- YAuSi (space group P31m): r2SCAN electronic density of states near the Fermi level (within about 0.4 eV) 0.181 states/eV per atom
- CaMg2Cu2 (space group I4/mmm), (100) surface, 8.3 Å film: HSE06 (remark: doubtful) electronic density of states near the Fermi level (within about 0.2 eV) 0.439 states/eV per atom
- La2AgGa10 (space group C2/m): PBEsol (remark: doubtful: it relaxed to a cell whose proportions differ from the given one's by over 8%) bulk modulus 77 GPa
- FeAl5 (space group I4/mcm), neutral Al antisite on the Fe site, 24-atom supercell: HSE06 electronic density of states near the Fermi level (within about 0.4 eV) 0.269 states/eV per atom